LAK on r²SCAN geometries gives a Zn atom (bonded to 3 O; to 4 O without the defect; 2.38 Å from the defect) at an O vacancy holding two H (charge +2; as one H on metal and a hydroxyl; the missing O was bonded to 1 In, 1 Ga and 2 Zn; nearest metals Ga at 1.8 Å, In at 2.1 Å, Zn at 2.4 Å, Zn at 2.5 Å and In at 3.5 Å) in a-InGaZnO$_4$ model prepared by cooling at 270 K/ps (remark: such values missed their lab check; a learned potential made the glass) a C_Q(⁶⁷Zn) of 45.4 MHz.